Calculated properties

formula; case; theory; remark; result
a-In–Ga–Zn–O with cation ratio In:Ga:Zn = 1:2:1; "In atom (bonded to 6 O; 3.90 Å from the defect) at an O vacancy (charge 0; the missing O was bonded to 1 In and 2 Ga; nearest metals Ga at 1.5 Å, Ga at 1.6 Å, In at 2.3 Å, Zn at 2.9 Å and Zn at 2.9 Å)"; HSE06 on r2SCAN geometries; "such values missed their lab check, which had only other elements; a learned potential made the glass"; ¹¹⁵In C_Q 131 MHz
a-In–Ga–Zn–O with cation ratio In:Ga:Zn = 10:1:1; In atom (bonded to 6 O at 2.08 to 2.35 Å), quenched structure 6, no defects; r2SCAN with semicore states; "such values missed their lab check, which had only other elements; a learned potential made the glass; the sign means little, as η is near 1"; ¹¹⁵In C_Q -235 MHz
amorphous indium-gallium oxide (2:1 In:Ga); In atom (bonded to 6 O at 2.12 to 2.57 Å), quenched structure 4, no defects; LAK on r2SCAN geometries; "such values missed their lab check, which had only other elements; a learned potential made the glass"; ¹¹⁵In C_Q 186 MHz
a-In–Ga–Zn–O with cation ratio In:Ga:Zn = 3:1:2; "In atom (neighbours O at 2.11, 2.12, 2.14 and 2.19 Å; H at 1.82 Å; nearest metal Zn at 2.95 Å; 1.82 Å from the defect) at interstitial H (charge -1; as H on metal; nearest metals In at 1.8 Å, Zn at 2.0 Å, Ga at 2.7 Å, In at 2.8 Å and Zn at 2.9 Å)"; LAK on r2SCAN geometries; "such values missed their lab check, which had only other elements; a learned potential made the glass; usually not the lowest form at this charge; includes a lasting rearrangement of the glass"; "¹¹⁵In C_Q 255 MHz; asymmetry η_Q of the quadrupole coupling tensor 0.65"
In₂O₃ in the amorphous state; "In atom (bonded to 6 O; 3.56 Å from the defect) at an O vacancy (charge +2; the missing O was bonded to 3 In; nearest metals In at 2.3 Å, In at 2.3 Å, In at 2.6 Å, In at 3.0 Å and In at 3.5 Å)"; r2SCAN; "such values missed their lab check, which had only other elements; a learned potential made the glass; includes a lasting rearrangement of the glass"; "¹¹⁵In C_Q 179 MHz; asymmetry η_Q of the quadrupole coupling tensor 0.79"
amorphous indium-zinc oxide (5:1 In:Zn); "In atom (bonded to 5 O; to 4 O without the defect; 2.85 Å from the defect) at an O vacancy (charge +2; the missing O was bonded to 4 In; nearest metals In at 2.3 Å, In at 2.7 Å, In at 2.7 Å, In at 2.9 Å and In at 3.5 Å)"; HSE06 on r2SCAN geometries; "such values missed their lab check, which had only other elements; a learned potential made the glass; includes a lasting rearrangement of the glass; the sign means little, as η is near 1"; ¹¹⁵In C_Q -228 MHz
a-In–Ga–Zn–O with cation ratio In:Ga:Zn = 2:1:3; "In atom (bonded to 5 O; 3.96 Å from the defect) at an O vacancy holding one H (charge +1; as H on metal; the missing O was bonded to 2 In, 1 Ga and 1 Zn; nearest metals Ga at 1.7 Å, In at 2.2 Å, In at 2.5 Å, Zn at 2.5 Å and Ga at 3.2 Å)"; HSE06 on r2SCAN geometries; "such values missed their lab check, which had only other elements; a learned potential made the glass"; ¹¹⁵In C_Q 300 MHz
InGaZnO₄ in the amorphous state; "In atom (bonded to 6 O; 3.53 Å from the defect) at interstitial H (charge -1; as H on metal; nearest metals Zn at 1.6 Å, In at 1.9 Å, Zn at 2.5 Å, Ga at 3.5 Å and Ga at 3.5 Å)"; r2SCAN; "such values missed their lab check, which had only other elements; a learned potential made the glass; usually not the lowest form at this charge"; "¹¹⁵In C_Q 228 MHz; asymmetry η_Q of the quadrupole coupling tensor 0.86"
amorphous indium-zinc oxide (1:1 In:Zn); In atom (bonded to 5 O at 2.04 to 2.33 Å), quenched structure 7, no defects; LAK on r2SCAN geometries; "such values missed their lab check, which had only other elements; a learned potential made the glass"; ¹¹⁵In C_Q 236 MHz
a-In–Ga–Zn–O with cation ratio In:Ga:Zn = 3:2:1; "In atom (bonded to 6 O; 2.56 Å from the defect) at interstitial H (charge -1; as a hydroxyl; nearest metals In at 2.6 Å, In at 2.6 Å, Ga at 2.7 Å, In at 2.7 Å and Ga at 3.0 Å)"; LAK on r2SCAN geometries; "such values missed their lab check, which had only other elements; a learned potential made the glass; it may ionize in a larger cell; metals trap two of the electrons, and in HSE06 such forms are almost never as stable as charge +1"; ¹¹⁵In C_Q -140 MHz
a-In–Ga–Zn–O with cation ratio In:Ga:Zn = 2:3:1; In atom (bonded to 6 O at 2.11 to 2.39 Å), quenched structure 8, no defects; LAK on r2SCAN geometries; "such values missed their lab check, which had only other elements; a learned potential made the glass; the sign means little, as η is near 1"; ¹¹⁵In C_Q -143 MHz
amorphous indium-zinc oxide (1:5 In:Zn); "In atom (bonded to 5 O; to 6 O without the defect; 2.56 Å from the defect) at an O vacancy (charge +2; the missing O was bonded to 1 In and 3 Zn; nearest metals Zn at 2.0 Å, Zn at 2.2 Å, Zn at 2.5 Å, In at 2.6 Å and In at 3.3 Å)"; LAK on r2SCAN geometries; "such values missed their lab check, which had only other elements; a learned potential made the glass; the sign means little, as η is near 1"; ¹¹⁵In C_Q -149 MHz
a-In–Ga–Zn–O with cation ratio In:Ga:Zn = 2:1:1; "In atom (bonded to 6 O; to 5 O without the defect; 3.94 Å from the defect) at an O vacancy with one H 2.6 Å away (charge -1; as H on metal; the missing O was bonded to 1 In, 1 Ga and 2 Zn; the metals nearest to the vacant site are Ga at 1.6 Å, In at 1.7 Å, Zn at 2.2 Å, Zn at 2.3 Å and Zn at 3.6 Å)"; r2SCAN; "such values missed their lab check, which had only other elements; a learned potential made the glass; metals trap two of the electrons, and in HSE06 such forms are almost never as stable as charge +1"; "¹¹⁵In C_Q -279 MHz; asymmetry η_Q of the quadrupole coupling tensor 0.67"
amorphous indium-gallium oxide (3:1 In:Ga); "In atom (neighbours O at 2.08, 2.13, 2.17, 2.19, 2.42 and 2.44 Å; nearest metal In at 3.27 Å; 2.18 Å from the defect) at an O vacancy (charge +2; the missing O was bonded to 4 In; nearest metals In at 2.1 Å, In at 2.2 Å, In at 2.4 Å, In at 2.6 Å and In at 3.5 Å)"; LAK on r2SCAN geometries; "such values missed their lab check, which had only other elements; a learned potential made the glass; the structure isn't a minimum in HSE06"; "¹¹⁵In C_Q 296 MHz; asymmetry η_Q of the quadrupole coupling tensor 0.44"
amorphous In-Zn oxide (In:Zn = 2:1); "In atom (bonded to 5 O; 2.67 Å from the defect) at interstitial H (charge +1; as a hydroxyl; nearest metals Zn at 2.4 Å, In at 2.6 Å, In at 2.7 Å, In at 2.7 Å and Zn at 3.0 Å)"; LAK on r2SCAN geometries; "such values missed their lab check, which had only other elements; a learned potential made the glass; includes a lasting rearrangement of the glass; the sign means little, as η is near 1"; ¹¹⁵In C_Q -258 MHz
a-In–Ga–Zn–O with cation ratio In:Ga:Zn = 1:1:2; In atom (bonded to 6 O at 2.11 to 2.32 Å), quenched structure 7, no defects; r2SCAN with semicore states; "such values missed their lab check, which had only other elements; a learned potential made the glass"; ¹¹⁵In C_Q 208 MHz
a-In–Ga–Zn–O with cation ratio In:Ga:Zn = 3:1:1; In atom (bonded to 6 O at 2.10 to 2.34 Å), quenched structure 6, no defects; LAK on r2SCAN geometries; "such values missed their lab check, which had only other elements; a learned potential made the glass"; ¹¹⁵In C_Q 173 MHz
a-In–Ga–Zn–O with cation ratio In:Ga:Zn = 2:1:2; "In atom (bonded to 5 O; to 6 O without the defect; 3.45 Å from the defect) at interstitial H (charge -1; as a hydroxyl; nearest metals Zn at 2.5 Å, In at 2.8 Å, In at 3.0 Å, In at 3.1 Å and Zn at 3.2 Å)"; LAK on r2SCAN geometries; "such values missed their lab check, which had only other elements; a learned potential made the glass; metals trap two of the electrons, and in HSE06 such forms are almost never as stable as charge +1"; ¹¹⁵In C_Q 161 MHz
amorphous indium-gallium oxide (1:2 In:Ga); "In atom (bonded to 5 O; 2.99 Å from the defect) at an O vacancy with two H 3.5 and 4.1 Å away (charge 0; as two H on metals; the missing O was bonded to 1 In and 2 Ga; the metals nearest to the vacant site are Ga at 2.0 Å, In at 2.0 Å, Ga at 2.3 Å, In at 3.0 Å and In at 3.5 Å)"; r2SCAN; "such values missed their lab check, which had only other elements; a learned potential made the glass"; "¹¹⁵In C_Q 277 MHz; asymmetry η_Q of the quadrupole coupling tensor 0.51"
a-In–Ga–Zn–O with cation ratio In:Ga:Zn = 5:1:6; "In atom (bonded to 5 O; 3.55 Å from the defect) at interstitial H (charge -1; as H on metal; nearest metals Zn at 1.6 Å, Zn at 1.7 Å, In at 3.1 Å, In at 3.4 Å and Zn at 3.4 Å)"; HSE06 on r2SCAN geometries; "such values missed their lab check, which had only other elements; a learned potential made the glass; usually not the lowest form at this charge; includes a lasting rearrangement of the glass"; ¹¹⁵In C_Q -220 MHz
amorphous In-Ga-Zn oxide (In:Ga:Zn = 1:3:6); In atom (bonded to 5 O at 2.10 to 2.17 Å), defect-free, quenched sample 6; r2SCAN with semicore states; "such values missed their lab check, which had only other elements; a learned potential made the glass"; ¹¹⁵In C_Q 163 MHz
a-In–Ga–Zn–O with cation ratio In:Ga:Zn = 4:1:1; "In atom (bonded to 5 O; 3.30 Å from the defect) at interstitial H (charge -1; as a hydroxyl; nearest metals In at 2.6 Å, In at 2.7 Å, In at 2.8 Å, Zn at 3.2 Å and In at 3.2 Å)"; LAK on r2SCAN geometries; "such values missed their lab check, which had only other elements; a learned potential made the glass; it may ionize in a larger cell; metals trap two of the electrons, and in HSE06 such forms are almost never as stable as charge +1"; ¹¹⁵In C_Q 326 MHz
amorphous In-Ga oxide (In:Ga = 1:1); "In atom (bonded to 5 O; 3.31 Å from the defect) at interstitial H (charge -1; as H on metal; nearest metals Ga at 1.5 Å, Ga at 1.7 Å, Ga at 2.9 Å, In at 3.0 Å and In at 3.3 Å)"; HSE06 on r2SCAN geometries; "such values missed their lab check, which had only other elements; a learned potential made the glass; usually not the lowest form at this charge; the sign means little, as η is near 1"; ¹¹⁵In C_Q -149 MHz
amorphous indium-zinc oxide (1:2 In:Zn); "In atom (bonded to 6 O; 2.60 Å from the defect) at an O vacancy holding two H (charge +2; as one H on metal and a hydroxyl; the missing O was bonded to 2 In and 2 Zn; nearest metals In at 2.1 Å, Zn at 2.1 Å, Zn at 2.4 Å, In at 2.8 Å and Zn at 3.0 Å)"; HSE06 on r2SCAN geometries; "such values missed their lab check, which had only other elements; a learned potential made the glass"; ¹¹⁵In C_Q -213 MHz
amorphous In-Ga-Zn oxide (In:Ga:Zn = 5:1:3); "In atom (neighbours O at 2.04, 2.11, 2.22 and 2.23 Å; H at 1.84 Å; nearest metal In at 3.14 Å; 1.84 Å from the defect) at an O vacancy with one H 2.5 Å away (charge -1; as H on metal; the missing O was bonded to 2 In, 1 Ga and 1 Zn; the metals nearest to the vacant site are In at 1.8 Å, In at 1.9 Å, In at 2.7 Å, In at 3.3 Å and Ga at 3.6 Å)"; r2SCAN; "such values missed their lab check, which had only other elements; a learned potential made the glass; it may ionize in a larger cell; metals trap two of the electrons, and in HSE06 such forms are almost never as stable as charge +1"; "¹¹⁵In C_Q 275 MHz; asymmetry η_Q of the quadrupole coupling tensor 0.57"
amorphous In-Zn oxide (In:Zn = 1:3); "In atom (neighbours O at 2.08, 2.13, 2.18 and 2.29 Å; H at 1.81 Å; nearest metal In at 3.09 Å; 1.81 Å from the defect) at an O vacancy holding one H (charge +1; as H on metal; the missing O was bonded to 3 In and 1 Zn; nearest metals In at 2.0 Å, In at 2.3 Å, Zn at 2.6 Å, In at 2.7 Å and In at 3.6 Å)"; r2SCAN; "such values missed their lab check, which had only other elements; a learned potential made the glass; the sign means little, as η is near 1"; "¹¹⁵In C_Q -195 MHz; asymmetry η_Q of the quadrupole coupling tensor 0.88"
a-In–Ga–Zn–O with cation ratio In:Ga:Zn = 1:4:1; "In atom (with a share of the trapped electrons; neighbours O at 2.07, 2.10, 2.11 and 2.21 Å; nearest metal Ga at 2.61 Å; 4.79 Å from the defect) at interstitial H (charge -1; as a hydroxyl; nearest metals Ga at 2.5 Å, Ga at 2.6 Å, In at 2.8 Å, Ga at 2.8 Å and Ga at 3.6 Å)"; HSE06 on r2SCAN geometries; "such values missed their lab check, which had only other elements; a learned potential made the glass; metals trap two of the electrons, and in HSE06 such forms are almost never as stable as charge +1"; "¹¹⁵In C_Q 269 MHz; asymmetry η_Q of the quadrupole coupling tensor 0.53"